Simulation summary

Formula; Space group; Case; Theory; Remark; Result
MoSi2; I4/mmm, No. 139; substitutional F on the Si site (FSi); r2SCAN; not checked against measurements; "formation energy relative to that of F's most stable site (extreme Mo-rich limit, where a native defect costs no energy) 0.00 eV; formation energy relative to that of F's most stable site (extreme Si-rich limit, where a native defect costs no energy) 3.79 eV; formation energy relative to that of F's most stable site (chemical potentials midway between their two extremes) 0.00 eV"
a free-standing (101) film of 5 cation layers cut from tetragonal (P42/nmc) Hf0.5Zr0.5O2; -; indexed on a 3.6 × 3.6 × 5.2 Å cell, Hf and Zr in alternate planes, at +1.5% biaxial strain, bare; r²SCAN+rVV10; "not checked against measurements; it may have no barrier to the lower form; only metastable"; "surface energy (mean of both faces, relative to the equally strained crystal) 1.6 J/m2; energy relative to the bulk monoclinic (P21/c) phase without strain 561.8 meV per cation; energy above the lowest structure found for this film 18 meV per cation; vacuum level at the polarization's positive face minus that at its negative face -0.07 eV"
AsGa; -; substitutional Sb on the As site (SbAs), defect conc. 1E20/cm³, charge 0; r²SCAN + T-matrix and Boltzmann transport; this method missed its lab check; "lattice thermal conductivity at 300 K (free paths limited by boundaries to 20 nm) 6.49 W/(m K); lattice thermal conductivity at 300 K (free paths limited by boundaries to 100 nm) 13.9 W/(m K); lattice thermal conductivity at 300 K (free paths limited by boundaries to 1000 nm) 25.2 W/(m K)"
isolated Hf adatom on an unsupported 1T-PtSe2 monolayer; -; -; r²SCAN+rVV10 + spin-orbit coupling; "an unsure charge correction; such values missed their lab check"; "transition level above valence band (+2/+1) -0.77 eV; transition level below conduction band (+2/+1) 2.17 eV; transition level relative to the vacuum level (+2/+1) -6.53 eV"
intermediate local minimum on the potential energy surface of the gas-phase protolysis PtCl2(CO)2 + CH3OH → Pt(CH3O)Cl(CO)2 + HCl; -; on the singlet surface, old H-O bond retained and new Pt-O bond formed, other reacting bonds absent; PBE0-D3(BJ)//ωB97X-D3(BJ); not checked against measurements; enthalpy at 298 K relative to the separated reactants 68.0 kJ/mol
InGaZnO4; P2/m; H migration by the interstitial mechanism, with its cations ordered, path: the lowest for long-range travel along one line, charge +1; r2SCAN; not checked against measurements; migration barrier 0.37 eV
monoclinic O2Zr; P21/c, No. 14; substitutional C on the O site complexed with an interstitial H atom (C_O–H_i), charge 0, spin 1/2, on the O site with 3 Zr at a mean 2.09 Å, about C1 symmetry, nucleus: Zr with 6 O at 2.10 to 2.24 Å, 1 C at 2.21 Å and 1 H at 2.25 Å, 2.21 Å from the atom with the most spin; HSE06; this charge is never the stable one; "net spin on the atom (in its Voronoi cell) 0.015 electrons; net s spin on the atom (in its PAW sphere) 0.003 electrons; net p spin on the atom (in its PAW sphere) 0.002 electrons; net d spin on the atom (in its PAW sphere) 0.004 electrons; net f spin on the atom (in its PAW sphere) 0.001 electrons"
a-SiO2 with a surface OH coverage of 4.1 per nm²; -; "tris(acetylacetonato)ruthenium adsorbed on a full inhibitor layer of (dimethylamino)trimethylsilane (bound by SiMe3(NMe2) + H* → SiC3H9* + C2H7N; 2.8 per nm²), less one molecule per cell,, 1.45 nm² supercell, gas pressure 10 Pa"; transition-state theory on HSE06-D3(BJ)//r²SCAN+rVV10; "not checked against measurements; crowded by its periodic images; one patch of a glass that a learned potential made; the slab has a lower form; with estimated vibrations"; log10 of the equilibrium fractional coverage by the intact molecule, ignoring reactions (250 °C) -7.1
isolated Mg⁰–Co⁰ atom pair; -; lowest-energy electronic solution found, vs. two non-interacting atoms; scalar-relativistic r²SCAN; not checked against measurements; "interaction energy (0.45 Å apart) 875.6 eV; interaction energy (0.5 Å apart) 641.8 eV; interaction energy (0.6 Å apart) 369.1 eV; interaction energy (0.7 Å apart) 226.6 eV"
bare (110) face of molybdenum; -; "bis(acetylacetonato)dioxomolybdenum adsorbed on a full inhibitor layer of (dimethylamino)trimethylsilane (bound by SiMe3(NMe2) → SiC5H14N* + ½ H2; 2.0 per nm²), less one molecule per cell,, 1.54 nm² supercell, gas pressure 10 Pa"; transition-state theory on rev-vdW-DF2//r²SCAN+rVV10; "not checked against measurements; its electronic state is in doubt; with estimated vibrations"; log10 of the equilibrium fractional coverage by the intact molecule, ignoring reactions (250 °C) 0.0
β-Si3N4; P63/m; Sb on N's site, charge -1, spin 1/2, on the N site with 3 Si at a mean 1.74 Å, about Cs symmetry, nucleus: Si with 4 N at 1.73 to 1.74 Å, 4.59 Å from the atom with the most spin; HSE06; "this charge is never the stable one; the isotropic part lacks core polarization"; "principal ²⁹Si hyperfine value (smallest in size) -52.7 MHz; principal ²⁹Si hyperfine value (middle in size) -53.0 MHz; principal ²⁹Si hyperfine value (largest in size) -63.0 MHz"
gas-phase reaction GeCl3(NMe2) → GeHCl3 + MeN=CH2; -; -; transition-state theory on r²SCAN-D4//PBE0-D3(BJ); not checked against measurements; "log10 of the high-pressure rate constant in s⁻¹ (200 °C) -18.6; log10 of the high-pressure rate constant in s⁻¹ (300 °C) -13.0; log10 of the high-pressure rate constant in s⁻¹ (400 °C) -9.1"
dissociation of adsorbed WBr3 into WBr2* and Br* on Si-terminated t-WSi2(112) (tetragonal); -; -; r²SCAN+rVV10//rev-vdW-DF2; this method puts whole depositions too far uphill; reaction energy (each species adsorbed separately) -0.29 eV
rupture of the Sn–O linkage of Sn(OH)3–OSi(OH)3 (a molecular model of tin silicate) on reaction with H3PO4 in water; -; pathway with the entering group first bound to the metal, at 1 M etchant with 3 more explicit waters; ωB97M-V/SMD//B3LYP-D4; "this method missed its lab check; the vibrations don't confirm a saddle; includes the metal's uptake of water; the metal may hold too few waters; forms with a further bridge, which can be much lower, were left out"; electronic energy of the third transition state relative to the separated reactants (Sn-O breaks) -99.6 kJ/mol
o-HfO2; Pca21, No. 29; Pd diffusing interstitially, path: the lowest for long-range travel along one line, charge 0; HSE06; not checked against measurements; "lowest principal value of the saddle's elastic dipole less the ground state's orientation average (positive if it expands the crystal) -5.6 eV; middle principal value of the saddle's elastic dipole less the ground state's orientation average (positive if it expands the crystal) 4.2 eV; highest principal value of the saddle's elastic dipole less the ground state's orientation average (positive if it expands the crystal) 13.5 eV"
polar orthorhombic (Pca21) Hf0.5Zr0.5O2 with La on 6.25% of the cation sites, Ti on 3.12% of the cation sites and compensating vacancies on 1.56% of the O sites; -; stress-free, one quasi-random Zr15Hf14La2TiO63 cell, uniform polarization reversal through the tetragonal structure; r²SCAN+rVV10; not checked against measurements; "switching barrier 34.1 meV per formula unit; energy of the reversed state relative to the start, with the dopants left in place 9.6 meV per formula unit; spontaneous polarization (half the charge switched along c) 47.3 μC/cm²"
an isolated pair of neutral Ni and Sb atoms; -; lowest electronic state found; scalar-relativistic r²SCAN; -; "highest occupied orbital energy (0.3 Å apart) -2.43 eV; highest occupied orbital energy (0.35 Å apart) -4.67 eV; highest occupied orbital energy (0.4 Å apart) -4.71 eV; highest occupied orbital energy (0.45 Å apart) -7.21 eV; highest occupied orbital energy (0.5 Å apart) -5.87 eV; highest occupied orbital energy (0.6 Å apart) -5.34 eV"
A-type La2O3; -; lanthanum–oxygen divacancy (VLa–VO), most favourable atomic arrangement for each defect charge; r2SCAN; "the pair may not be bound; its two charges lie on unlike sites or axes; one charge would lose its carrier to a band; not checked against measurements"; "transition level above valence band (-2/-3) 4.36 eV; pressure coefficient of the transition level's height above the valence band (-2/-3) 50 meV/GPa; pressure coefficient of the transition level's depth below the conduction band (-2/-3) -48 meV/GPa"
C; Fd-3m, No. 227; (111) coherent twin boundary, in-plane biaxial strain of −2% (negative = compressive); PBEsol on r²SCAN geometries; not checked against measurements; fault energy 37.0 mJ/m²
amorphous In-Ga-Zn oxide (In:Ga:Zn = 2:2:1); -; "hydroxyl's O at interstitial H (charge -1; with two electrons trapped on metals)"; HSE06 on r²SCAN geometries; "such values missed their lab check; a learned potential made the glass; some sites may ionize in a larger cell; some sites aren't minima in HSE06; some sites include a lasting rearrangement of the glass; most sites are probably less stable than at charge +1"; "size of the quadrupole coupling C_Q of ¹⁷O (mean over the 5 sites where it's bonded to 2 In and 1 Zn) 4.99 MHz; size of the quadrupole coupling C_Q of ¹⁷O (mean over the 6 sites where it's bonded to 3 In) 4.95 MHz; size of the quadrupole coupling C_Q of ¹⁷O (mean over the 4 sites where it's bonded to 1 In and 1 Ga) 6.38 MHz; size of the quadrupole coupling C_Q of ¹⁷O (mean over the 4 sites where it's bonded to 1 In, 1 Ga and 1 Zn) 5.30 MHz"
bare W(100); -; one impact of a neutral 25 eV He atom, incident along the normal, on a line that passes 1.46 Å from W at the top and 1.59 Å from W at the top, slab at 0 K, depths below the host's highest atom, negative above it; r²SCAN molecular dynamics; one trajectory, not a mean; depth of the projectile (at 97.1 fs) -3.68 Å
initially bare Ru(0001), after adsorbing 7.9 H per nm²; -; removal of one surface atom as Ru(g), 0.76 nm² cell; RPBE//r²SCAN+rVV10; "not checked against measurements; an upper bound"; removal energy (at the easiest site found, with any ligands taken from the surface) 7.40 eV
amorphous indium gallium oxide with an atomic In:Ga ratio of 3:1; -; "O atom (bonded to 2 In and 1 Ga; 2.58 Å from the defect) at an O vacancy (charge +2; the missing O was bonded to 4 In and 1 Ga; nearest metals Ga at 2.2 Å, In at 2.2 Å, In at 2.4 Å, In at 2.5 Å and In at 2.6 Å)"; LAK on r²SCAN geometries; "such values missed their lab check; a learned potential made the glass; includes a lasting rearrangement of the glass"; quadrupole coupling C_Q of ¹⁷O 4.36 MHz
amorphous InGaZnO_x (In/Ga/Zn molar ratio 1/3/2); -; In atom (bonded to 6 O at 2.12 to 2.36 Å), quenched, defect-free, sample ID 2; HSE06 on r²SCAN geometries; "such values missed their lab check, which had only other elements; a learned potential made the glass"; quadrupole coupling C_Q of ¹¹⁵In 171 MHz